Computed values

Within r²SCAN, cobalt cadmium chromium oxide (CoCdCr4O8) in F-43m (remark: not the ground state) is found to have a magnetic moment per atom of 1.07 μ_B/atom.
CdNaO2 in P4/mmm was studied in PBEsol, where its K_0 equals 102 GPa.